First-principles data

According to DFT-HSE06, N on O's site in amorphous In-Ga-Zn oxide (In:Ga:Zn = 10:1:1) (at an O site originally bonded to Ga at 1.87 Å, In at 2.19 Å, In at 2.31 Å) (remark: a learned potential made the glass; not checked against measurements, and a related check on crystals missed; a single hole may be bound too weakly; one site in one model) has a correlation energy U of 0.65 eV.

At the HISS level, O_i in a-In-Ga-Zn-O (In:Ga:Zn = 2:1:3) (at a site where it rests at charge 0 as a peroxide ion, with O bonded to In at 2.16 Å, In at 2.25 Å, In at 2.29 Å, and O bonded to Zn at 2.07 Å, Zn at 2.10 Å) (remark: a learned potential made the glass; not checked against measurements, and a related check on crystals missed; a single hole may be bound too weakly; one site in one model; includes a lasting rearrangement of the glass; a lower form of another sort isn't counted) shows a correlation energy U of -0.95 eV.

According to TASK, a Si dangling bond (backed by three Si, a model of the Pb1 centre) near the interface of SiO2 on Si(001) under 1.5% biaxial tension (1.1 Å into the Si from interface 1) (remark: one site in one model; the same calculation in HSE06 failed its lab check) has an effective correlation energy U_eff at charge state 0 of 1.12 eV.

At the DFT-HSE06 level, a-Al2O3/a-InGaZnO4 interface with a nearby oxygen vacancy (0.7 Å deep in the a-InGaZnO4 layer measured from interface 2, bonded to 1 Al, 1 Ga and 1 In) (remark: one site in one model; not converged with the cell's size; a lower structure may be missing; this method missed its lab check) shows an effective correlation energy U_eff at charge state +1 of -2.34 eV.